Simulation summary

a C dangling bond (backed by three Si) with added F near the interface of SiO2 on the polar faces of 4H-SiC (model 3), 0.9 Å into the 4H-SiC from interface 2, the C face, (000-1), of 4H-SiC against SiO2
functional: r2SCAN
remark: one site in one model; the site was built around H, so may be tight; a lower structure may be missing; not checked against measurements
detachment energy of fluorine as a free atom, with the charge state staying at 0: 3.65 eV
BE vs. free F atom (EF at 4H-SiC VB edge, positive = bound): 3.65 eV
energy released on binding a free F atom with the Fermi level in the middle of the 4H-SiC band gap: 3.65 eV
F binding energy relative to the gas-phase atom (positive when bound, electron chemical potential at the 4H-SiC CBM): 2.45 eV